DFT results

Task: estimate the PET-OMAD-S (machine-learned potential) result for a neutral N vacancy in BaPdN (P42/mmc) (24-atom cell, from the pure elements).
Answer: defect formation enthalpy ΔH$_f$ 1.44 eV

Q: What does HSE06 hybrid DFT give for the (10-10) surface of CoNiGe (P-62m) (11.4 Å film)?
A: The magnetization M is 0.55 μB/atom.

Q: What does HSE06 hybrid DFT give for substitutional In on the Ge site in Pt$_3$Ge$_2$Si$_2$ (No. 2) (1 of 10 replaced)?
A: The substitution energy E$_{sub}$ is 0.39 eV.

Task: estimate the r2SCAN meta-GGA result for a CaScSb(1 0 0) slab (No. 139) (8.9 Å thick layer).
Answer: surface formation energy 0.95 J m-2